Computed values

compound & space group & case & method & remark & result \\
\hline
a-SiO$_{2}$ with a surface OH coverage of 4.1 per nm² & - & reaction O-H* + MoCl5 → O-MoCl4* + HCl at a full inhibitor layer of acetic acid (bound by AcOH + OH* → C2H3O2* + H2O; 3.4 per nm²), less one molecule per cell,, A = 1.45 nm² per cell & rev-vdW-DF2//r2SCAN+rVV10 & not checked against measurements; one patch of a glass that a learned potential made; the slab has a lower form & transition-state energy (relative to the separated reactants) 0.27 eV; activation barrier (from the adsorbed state) 1.21 eV; shift of the transition-state energy by the inhibitor (inhibited less uninhibited surface, each at its best site) 0.58 eV; reaction energy (from the separated reactants to the adsorbed products) -0.33 eV; reaction energy (from the separated reactants to the separated products) -0.12 eV \\
amorphous Si2N2O with 1.7 NH2, 3.4 OH and 3.4 NH per nm² & - & reaction MoF6 → MoF5* + F* (opening one of the surface's Si-N bonds), 1.18 nm² cell & r2SCAN+rVV10 & this method missed its lab check on barriers; a higher saddle may lie on the way; includes a surface proton's move; its edge-sharing tetrahedra may be unusually reactive; one patch of a glass that a learned potential made; the slab has a lower form & activation barrier (from the adsorbed state) 1.54 eV \\
STHs (O-O peroxide defect, q = +2) in a-Ga-Zn-O (Ga/Zn = 1/1) & - & on atoms within a few Å of an O site at the top of the valence band, originally bonded to Zn at 1.86 Å, Ga at 1.97 Å, Zn at 2.01 Å, Zn at 2.01 Å, Fermi level at the conduction band minimum, against the perfect film & HISS & a learned potential made the glass; not checked against measurements, and a related check on crystals missed; one site in one model & formation energy (charge +2) 4.44 eV \\
reduced-density amorphous InGaZnO$_{4}$ (ρ = 5.24 g cm⁻³) & - & Zn atom (bonded to 4 O at 1.95 to 2.08 Å), defect-free, melt-quenched sample 6 & DFT-r2SCAN & such values missed their lab check; a learned potential made the glass & quadrupole coupling C_Q of ⁶⁷Zn -17.8 MHz; field-gradient asymmetry η 0.68 \\
the first transition state in the aqueous cleavage of the Si-Si bond of SiH2(SiH3)-SiH3 (a cluster model of silicon) by F⁻ with NH4⁺ & - & 3 further explicit waters, etchant at 1 mol/L, its parts already together, associative path; at this point: Si-F forms & ωB97M-V/SMD//B3LYP-D4 & - & Si-Si Wiberg bond order (bond to the leaving group) 1; intrinsic atomic orbital charge on the central Si 0.31 e; intrinsic atomic orbital charge on the leaving Si 0.38 e; Si-F Wiberg bond order (forming bond) 0.14 \\
gaseous W(OH)4⁺ & - & doublet, cation of: tetrahydroxotungsten & ωB97X-D3(BJ) & - & zero-point energy 1.447 eV \\
clean Si(001)-(2×1) & - & reaction SiH3CH3(g) → SiH3* + CH3* (dissociative adsorption; the two halves go to the two atoms of one dimer) at whichever two nearby dimer atoms give the lowest path (bare Si and bare Si), A = 2.36 nm² per surface cell & transition-state theory on r2SCAN+rVV10 & this method missed its lab check on barriers & log10 of the rate constant of crossing the barrier in s⁻¹ (from the adsorbed state, 800 °C) 6.1; log10 of the rate constant of crossing the barrier in s⁻¹ (from the adsorbed state, 1000 °C) 7.0 \\
amorphous In-Ga-Zn oxide (In:Ga:Zn = 5:1:3) & - & O atom (bonded to 2 In and 2 Zn; 3.62 Å from the defect) at interstitial H (charge +1; as a hydroxyl; nearest metals Zn at 2.3 Å, In at 2.6 Å, In at 2.7 Å, In at 2.8 Å and In at 2.9 Å) & DFT-r2SCAN & not checked against measurements; a learned potential made the glass; without the cell's charged background, about 0.2 eV higher per unit of positive charge; with the core hole its sign may differ & initial-state O 1s binding-energy shift (relative to its element's mean in the defect-free film) -0.04 eV; initial-state O 1s binding-energy shift (relative to the same atom without the defect) -0.04 eV \\
freestanding Hf$_{0.5}$Zr$_{0.5}$O$_{2}$ membrane with (010) faces and 6 cation layers, derived from the polar oIII polymorph (Pca2_1) & - & polar axis c, Hf and Zr in alternate planes, in-plane lattice relaxed, with areas as cut, bare & r2SCAN+rVV10 & not checked against measurements & polar displacement in the film's middle as a share of the bulk's (along the bulk's direction) 107 %; polar displacement of the cations relative to the anions in the film's middle (in-plane magnitude) 0.308 Å; polar displacement of the cations relative to the anions in the film's middle (out-of-plane magnitude) 0.000 Å \\
monolayer MoSSe (Se-Mo-S from bottom to top) on monolayer MoSe$_{2}$ with AbA CbC stacking & - & stacking notation starts at the bottom, capitals mark anions, common in-plane lattice imposed on the layers & rev-vdW-DF2 & not checked against measurements & electrostatic potential step (vacuum above minus below) -730.8 mV; interlayer shear mode of rigid layers 12.2 cm-1; interlayer breathing mode of rigid layers 28.1 cm-1 \\
an adlayer of atomic F on Si-terminated C49-TiSi2(021) (axes a < c < b) & - & 1.36 nm² cell & r2SCAN+rVV10//rev-vdW-DF2 & not checked against measurements; the surface itself rearranges; lies above a mixture of thinner and denser layers in rev-vdW-DF2 & mean formation energy per adsorbate (7.4 per nm², against F2(g)) -4.20 eV \\
CaPdPb & Pnma, orthorhombic & DFT-r2SCAN optimised structure, b$_{0}$ < a$_{0}$ < c$_{0}$ & DFT-r2SCAN & - & mean Fermi velocity 5.82 ×10⁵ m/s \\
monoclinic HfO2 & P21/c & interstitial H next to interstitial N, in its lowest form at each charge & DFT-HSE06 & not checked against measurements & transition level above the valence band top at a hydrostatic volume change of -1.5% (+2/0) 2.075 eV; transition level above the valence band top at a hydrostatic volume change of +1.5% (+2/0) 2.124 eV; transition level above the valence band top at -2% biaxial strain in the (001) plane (+2/0) 2.101 eV; transition level above the valence band top at +2% biaxial strain in the (001) plane (+2/0) 2.140 eV; transition level above the valence band top at -1% strain under uniaxial stress along [100] (+2/0) 2.082 eV; transition level above the valence band top at +1% strain under uniaxial stress along [100] (+2/0) 2.111 eV \\
surface reaction Ni(CH$_{2}$CHCH$_{2}$)$_{2}$* → Ni(CH$_{2}$CHCH$_{2}$)(CH$_{2}$CHCH)* + H* on the Ni-terminated δ-Ni$_{2}$Si(100) surface (axes b < a < c) & - & - & rev-vdW-DF2 & this method missed its lab check & activation barrier from the adsorbed reactant 0.57 eV; energy of the transition state relative to the gas-phase reactant -2.29 eV \\
a-Al$_{2}$O$_{3}$ with a surface OH coverage of 7.2 per nm² & - & reaction O-[C6H15Si]* + MoO2Cl2 → O-MoOCl2(O[C6H15Si])* at a full inhibitor layer of butyl(dimethylamino)dimethylsilane (bound by SiMe2(nBu)(NMe2) + H* → SiC6H15* + C2H7N; 2.7 per nm²), less one molecule per cell,, cell footprint 1.11 nm², gas pressure set to 10 Pa & transition-state theory on rev-vdW-DF2//r2SCAN+rVV10 & not checked against measurements; an unconfirmed saddle; one patch of a glass that a learned potential made; the reference layer relaxed to a lower form; the slab has a lower form; with estimated vibrations & log10 of the rate constant of the reaction from the adsorbed state in s⁻¹ (400 °C) 4.4 \\
non-crystalline ZrO$_{2}$ & - & one H2 molecule, single-cell bottleneck in a ring containing 4 zirconium and 4 oxygen atoms, center-to-nearest-atom distance 0.8 Å in the pristine glass, closest approach 1.92 Å between H and O, evaluated at the transition state & r2SCAN+rVV10 & a learned potential made the glass; bonds of the glass change; for the intact gas, which may also react with the glass & Bader charge of the molecule -0.03 e; bond length in the molecule 0.767 Å; largest displacement of an atom of the glass 2.02 Å; strain energy of the glass 1.45 eV \\
B2(a) → 2 B(a) step on an Al$_{3}$Ta(110) slab with Al termination & - & - & rev-vdW-DF2 & not checked against measurements & reaction energy (each species adsorbed separately) 1.67 eV \\
bixbyite yttrium oxide & - & interstitial As atom & DFT-r2SCAN & - & Bader charge of the As atom (defect charge +5) 2.69 e; Bader charge of the As atom (defect charge +3) 1.62 e; Bader charge of the As atom (defect charge +1) 0.50 e; Bader charge of the As atom (defect charge -1) -0.73 e; Bader charge of the As atom (defect charge -3) -1.69 e \\
the gas-phase dissociative ionization e⁻ + RuHCl3 → RuCl3 + H⁺ + 2 e⁻ & - & - & ωB97M-V//ωB97X-D3(BJ) & not checked against measurements; a ground state's spin is unsure & thermochemical threshold energy at 0 K 15.78 eV \\
an O vacancy near the interface of amorphous SiO2 on amorphous InGaZnO4 (model 2) & - & 1.8 Å into the amorphous SiO2 from interface 1, total charge 0, reaction: Si-Si + NH3 → Si-NH2 + H-Si & DFT-HSE06 & one path at one site in one model; may include a change elsewhere in the stack; not checked against measurements & energy of the initial state relative to the neutral site alone and NH3 in the gas 0.18 eV; energy of the final state relative to the neutral site alone and NH3 in the gas -1.93 eV \\
gas-phase reaction HfI4 + SiH3OSiOSiH3 → Hf(SiI(OSiH3)2)I3 & - & second reactant: a molecular model of a twofold Si, which is a silylene; surface modeled: silica & PBE0-D3(BJ)//ωB97X-D3(BJ) & not checked against measurements; the new group bends back onto the metal, which a surface may not allow; the bond is only partly broken in the product & reaction enthalpy at 298 K -83.0 kJ/mol \\
amorphous InGaZnO_x (In/Ga/Zn molar ratio 4/2/3) & - & In atom (with a share of the trapped electrons; neighbours O at 2.12, 2.16, 2.18 and 2.20 Å; nearest metal In at 3.09 Å; 2.07 Å from the defect) at an O vacancy (charge 0; the missing O was bonded to 3 In and 1 Zn; nearest metals In at 1.7 Å, In at 2.1 Å, Zn at 2.4 Å, In at 2.7 Å and Zn at 3.1 Å) & HSE06 on r2SCAN geometries & such values missed their lab check, which had only other elements; a learned potential made the glass; it may ionize in a larger cell & quadrupole coupling C_Q of ¹¹⁵In 270 MHz; field-gradient asymmetry η 0.63 \\
gas-phase dissociative ionization e⁻ + Mg(NH2)(NEt2) → Mg(NEt2) + NH2⁺ + 2 e⁻ & - & - & PBE0-D3(BJ)//ωB97X-D3(BJ) & not checked against measurements & thermochemical threshold energy at 0 K 14.52 eV \\
gas-phase reaction Zr(SiH3)(OMe)3 → Zr(SiH3)(OMe)2 + OMe & - & - & a collision-limit estimate on CCSD(T)//PBE0-D3(BJ) & not checked against measurements & log10 of an upper bound on the high-pressure rate constant in s⁻¹ (200 °C) -36.7; log10 of an upper bound on the high-pressure rate constant in s⁻¹ (300 °C) -27.0; log10 of an upper bound on the high-pressure rate constant in s⁻¹ (400 °C) -20.1 \\
one Al atom on free-standing monolayer GaS with one S vacancy in the upper face & - & - & rev-vdW-DF2 on r2SCAN+rVV10 geometries & not checked against measurements; a lower state that displaces an atom of the sheet isn't counted & barrier to pass through the sheet from its deepest site 1.55 eV \\
NMe3 adsorbed on Si0.5Ge0.5(100)-(2×1), with one H on each dimer atom & - & coverage 0.82 per nm², intact & r2SCAN+rVV10 & one random arrangement of the alloy & deformation energy of the surface 0.01 eV; deformation energy of the adsorbate 0.00 eV; interaction energy of the deformed adsorbate and surface -0.30 eV; nonlocal dispersion term of the adsorption energy -0.19 eV \\
gaseous Y(NH2)2 & - & name: diamidoyttrium & ωB97X-D3(BJ) & - & Y-N distance (center to ligand) 2.127 Å; N-Y-N angle 116 degrees \\
hydrogenated amorphous silicon carbonitride (SiCN:H) with 21% H (modelled as Si46N32C26H28) & - & one Xe atom, at one cell's lowest site, centred 2.56 Å from the nearest atom of the undisturbed glass, closest contact Xe to H 2.65 Å, at rest & r2SCAN+rVV10 & the glass is a bond-switching model & harmonic wavenumber of the guest with the glass held still (highest mode) 70 cm-1; harmonic wavenumber of the guest with the glass held still (2nd highest mode) 50 cm-1; harmonic wavenumber of the guest with the glass held still (3rd highest mode) 30 cm-1 \\
adsorbate-free Ru(0001) & - & surface Ru atom (bonded to 9 Ru, and to Sn of the adsorbate; level with the adsorbate-free surface's top heavy atom) beside reacted Sn(NMe2)4 (split into C6H18N3Sn (on Ru) and C2H6N (on Ru)), θ = 0.99 nm⁻² & r2SCAN on r2SCAN+rVV10 geometries & other products may be lower & Bader charge of Ru (ground state) -0.20 e; Bader charge of Ru (with the core hole, counting its charge) -0.47 e \\
La-substituted wurtzite AlN (16.7% cation-site substitution) & - & fully relaxed, one Al$_{40}$La$_{8}$N$_{48}$ SQS, lowest unconstrained polarization switching pathway found for 48 f.u. & HSE06 on r2SCAN+rVV10 geometries & - & calculated band gap (at the transition state) 3.38 eV \\
gaseous In(NMe2)3 & - & name: tris(dimethylamido)indium & ωB97X-D3(BJ) & - & zero-point energy 6.672 eV \\
sublimation 1/3 Cu3(C5H7N2)3(s) → CuC5H7N2(g) (C5H7N2 has SMILES Cc1cc(C)[n-]n1) & - & molecular solid, P-1, 2 f.u. per primitive cell & PBE0-D4//rev-vdW-DF2 & the same calculation in rev-vdW-DF2 missed its lab check on differences between like compounds & static sublimation energy (no vibrations) 340.3 kJ/mol; sublimation enthalpy at 298 K (estimated as the static energy minus 2RT) 335.3 kJ/mol \\